First-principles data

When V5Mo [P-3m1] (-1.2% biaxial strain in the (0001) plane) is calculated with PET-OMAD-S (machine-learned potential), the energy relative to the unstrained cell is 0.931 meV/atom and the mean in-plane stress, positive in tension is -0.950 GPa.

When Ti2CN4 [P-3m1] (on the lattice of Hf2CN4) is calculated with QSGW, the theoretical band gap is 2.2 eV.

When VRuBi [F-43m] is calculated with DFT-r2SCAN (remark: doubtful), the mean electronic relative permittivity is 29.46, the mean lattice thermal conductivity at 300 K is 6.589 W/(m K), the mean lattice thermal conductivity at 300 K with a single isotope of each element is 6.612 W/(m K) and the long-wavelength refractive index (mean over directions) is 5.428.

When BeHg4STe4 [Imm2] is calculated with PET-MAD-S 1.6 (machine-learned potential), the volume is 31 Å³/atom.

We ran SCAN on epsilon-Ti2N [P42/mnm] (+1.5% uniaxial strain along [110]) and found that its density of states within about 0.2 eV of the Fermi level is 0.465 states/eV per atom.

We ran DFT-r2SCAN on BaTiRuAs2 [I-4m2] and found that its resistivity from phonons at 300 K (in the basal plane) is 38.57 μΩ cm, its resistivity from phonons at 300 K (along c) is 157.5 μΩ cm, its electron-phonon coupling constant λ is 0.587 and its electrons' mean free path at 300 K is 5.322 nm.

We ran DFT-PBEsol on Cd2Ge2P3As [C2] and found that its mean electron effective mass is 0.05 m_e.

When MgLaLuSiO6 [R3] is calculated with MACE-MPA-0 (machine-learned potential), the transverse speed of sound in a polycrystal is 3.480 km/s and the elastic Debye temperature is 517.7 K.